According to rVV10, Mg<sub>4</sub>AlSn (space group P4/mmm, no. 123) has a density of states within about 0.2 eV of the Fermi energy of 0.370 states/eV per atom. At the HSE06 hybrid DFT level, Pd4AuIn (space group C2/m) (at 6 GPa) shows a density of states within about 0.2 eV of the Fermi energy of 0.285 states/eV per atom. At the vdW-DF-cx level, Ti<sub>2</sub>VC (space group P6<sub>3</sub>/mmc, no. 194) shows a density of states within about 0.2 eV of the Fermi energy of 1.082 states/eV per atom. At the optB88-vdW level, TaHfCN (space group R3m, no. 160) shows a density of states within about 0.2 eV of the Fermi energy of 0.297 states/eV per atom and a ⟨v<sub>F</sub>⟩ of 7.647 10⁵ m/s. According to r2SCAN meta-GGA, CoCuIn<sub>3</sub> (space group P3m1, no. 156) (biaxial ε<sub>∥</sub> = +1%, (11-20) plane) has a density of states within about 0.2 eV of the Fermi energy of 0.356 states/eV per atom, an intraband plasma frequency ω<sub>p</sub> (isotropic average) of 4.240 eV, a ⟨ρλ⟩ (orientational average) of 17.44 10⁻¹⁶ Ω m², a strain energy per atom of 1.977 meV per atom and a half-trace of the in-plane stress tensor (compression negative) of 1.722 GPa. At the DFT (PBEsol) level, D019 Fe<sub>3</sub>Sn ([11-20]–[0001] shear strain: +3.6%) shows a density of states within about 0.2 eV of the Fermi energy of 0.653 states/eV per atom, a spin polarization P close to the Fermi level of -9.41 %, a maximum site-projected spin moment of 2.242 μB, a strain energy per atom of 3.487 meV per atom and a σ<sub>shear</sub> of 2.327 GPa. In the lab, unstrained Fe3Sn (D0_19, P63/mmc) shows an ordered moment of 2.27 μB (for Fe, 77 K). According to PBEsol+SOC, MoMn<sub>2</sub>Si (space group Fm-3m, no. 225) has a density of states within about 0.2 eV of the Fermi energy of 0.602 states/eV per atom. According to MS-B86bl, Sc<sub>2</sub>RuGa (space group P4/mmm, no. 123) (under an applied pressure of 1.5 GPa) has a density of states within about 0.2 eV of the Fermi energy of 0.402 states/eV per atom and a ⟨v<sub>F</sub>⟩ of 5.253 10⁵ m/s. At the HSE06 hybrid DFT level, SrAlPt<sub>2</sub>Ga<sub>4</sub> (space group Amm2, no. 38) shows a density of states within about 0.2 eV of the Fermi energy of 0.310 states/eV per atom. According to DFT-LDA, Ga<sub>4</sub>AlN<sub>2</sub>As<sub>3</sub> (space group R3m, no. 160) (biaxial ε<sub>∥</sub> = +1%, (0001) plane) has a density of states within about 0.2 eV of the Fermi energy of 0.111 states/eV per atom, a strain energy per atom of 1.924 meV per atom and a half-trace of the in-plane stress tensor (compression negative) of 1.751 GPa. According to DFT (PBEsol), MnCu2Ga (space group P4/mmm) (remark: not the ground state) has a density of states within about 0.2 eV of the Fermi energy of 0.582 states/eV per atom, a ⟨v<sub>F</sub>⟩ of 3.224 10⁵ m/s, a spin polarization P close to the Fermi level of -49.24 %, a G<sub>VRH</sub> of 67.56 GPa, an E<sub>VRH</sub> of 176.0 GPa and an elastic constant C<sub>11</sub> of 191.5 GPa. At the r2SCAN+SOC level, Ta<sub>5</sub>Rh (space group P4/mmm, no. 123) (biaxial ε<sub>∥</sub> = +2%, (001) plane) shows a density of states within about 0.2 eV of the Fermi energy of 0.808 states/eV per atom, a strain energy per atom of 12.11 meV per atom and a half-trace of the in-plane stress tensor (compression negative) of 5.444 GPa. At the DFT (PBEsol) level, ScNbRuFe (space group F-43m) shows a density of states within about 0.2 eV of the Fermi energy of 0.260 states/eV per atom, a ⟨v<sub>F</sub>⟩ of 3.245 10⁵ m/s, a G<sub>VRH</sub> of 87.96 GPa, an E<sub>VRH</sub> of 230.1 GPa, an elastic constant C<sub>11</sub> of 364.1 GPa and an elastic constant C<sub>12</sub> of 117.5 GPa. At the HSE12s level, La4CuIn3 (space group Pmm2) shows a density of states within about 0.2 eV of the Fermi energy of 0.823 states/eV per atom. At the DFT-LDA level, Ni<sub>2</sub>CuIn (space group I-4m2, no. 119) shows a density of states within about 0.2 eV of the Fermi energy of 0.536 states/eV per atom and a ⟨v<sub>F</sub>⟩ of 5.233 10⁵ m/s. According to DFT (PBEsol), IrB (space group I4<sub>1</sub>md, no. 109) has a density of states within about 0.2 eV of the Fermi energy of 0.381 states/eV per atom, a ⟨v<sub>F</sub>⟩ of 3.439 10⁵ m/s, an intraband plasma frequency ω<sub>p</sub> (isotropic average) of 3.773 eV, a Drude ħω_p (c-axis component) of 4.656 eV, a ⟨ρλ⟩ (orientational average) of 16.27 10⁻¹⁶ Ω m² and a bulk resistivity × MFP, basal plane of 19.25 10⁻¹⁶ Ω m². According to r2SCAN meta-GGA, MgSnNi<sub>2</sub> (space group Fm-3m, no. 225) has a density of states within about 0.2 eV of the Fermi energy of 0.488 states/eV per atom, a ⟨v<sub>F</sub>⟩ of 6.611 10⁵ m/s, an intraband plasma frequency ω<sub>p</sub> (isotropic average) of 6.546 eV and a ⟨ρλ⟩ (orientational average) of 8.176 10⁻¹⁶ Ω m². According to LDA (VWN), PtNi<sub>2</sub>Cu<sub>3</sub> (space group P-6m2, no. 187) has a density of states within about 0.2 eV of the Fermi energy of 0.767 states/eV per atom. According to TASK, Rh<sub>5</sub>Cd (space group P4/mmm, no. 123) (ε_[110] = -1.2%, uniaxial) has a density of states within about 0.2 eV of the Fermi energy of 1.218 states/eV per atom. According to AM05, Sc2ZrN3 (space group Immm) (-1.5% uniaxial strain along [010]) has a density of states within about 0.2 eV of the Fermi energy of 0.187 states/eV per atom. At the rVV10 level, Ti<sub>2</sub>SnS<sub>5</sub>Te (space group P1, no. 1) shows a density of states within about 0.2 eV of the Fermi energy of 0.297 states/eV per atom, a G<sub>VRH</sub> of 15.95 GPa, an E<sub>VRH</sub> of 41.39 GPa and a VRH Poisson's ratio of 0.298. According to r2SCAN meta-GGA, Y<sub>3</sub>AuAl<sub>3</sub>Si<sub>2</sub> (space group P-62m, no. 189) has a density of states within about 0.2 eV of the Fermi energy of 0.479 states/eV per atom. According to PBEsol+SOC, LaY<sub>2</sub>TiO (space group P4/mmm, no. 123) (lattice parameters set to LaY<sub>2</sub>ZrO values) has a density of states within about 0.2 eV of the Fermi energy of 1.278 states/eV per atom, a maximum site-projected spin moment of 0.692 μB and a largest absolute orbital contribution to an atom's magnetic moment of 0.006 μB. At the HSE06 hybrid DFT level, Zr<sub>4</sub>TiIn (space group P4/mmm, no. 123) shows a density of states within about 0.2 eV of the Fermi energy of 0.874 states/eV per atom, a G<sub>VRH</sub> of 47.95 GPa, an E<sub>VRH</sub> of 123.3 GPa, an elastic constant C<sub>11</sub> of 169.1 GPa, an elastic constant C<sub>12</sub> of 49.26 GPa and an elastic constant C<sub>13</sub> of 66.96 GPa.